[DFT-PBE] NiCoSeTe, atomically thin sheet (remark: doubtful): heat of formation = -0.16 eV/atom
[PET-OMat-S (machine-learned potential)] GeSi₅C₆ (P31m, #157): heat of formation = -0.15 eV/atom
[SevenNet-0 (machine-learned potential)] Ga₄P₃As (Cm, #8): heat of formation = -0.41 eV/atom
[PBE+D3(BJ)] Ca2InSb (Amm2) (remark: doubtful: it includes the strain energy of another functional's geometry): heat of formation = -0.71 eV/atom
[SevenNet-0 (machine-learned potential)] NaAgCl₂ (P4/mmm, #123): heat of formation = -1.21 eV/atom
[DFT-PBEsol] SrPbSe₂ (R3̄m, #166): heat of formation = -1.29 eV/atom
[rev-vdW-DF2] WReS₄ (P6̄m2, #187) (remark: doubtful: it includes the strain energy of another functional's geometry): heat of formation = -0.66 eV/atom
[MACE-MPA-0 (machine-learned potential)] TaAsO (P2₁/c, #14): heat of formation = -1.35 eV/atom